At the MACE-MPA-0 (machine-learned potential) level, ZnPdLa2As2O2 (P-4m2) shows a bulk modulus of 85 GPa.

According to r2SCAN+D3(BJ), Eu4AgAs (Cmmm) has a bulk modulus of 27 GPa.

At the MACE-MPA-0 (machine-learned potential) level, ordered Ta0.8Nb0.2 (R-3m) shows a bulk modulus of 191 GPa.

According to PET-OMAD-S (machine-learned potential), Ta2NbC2 (R-3m) has a bulk modulus of 242 GPa.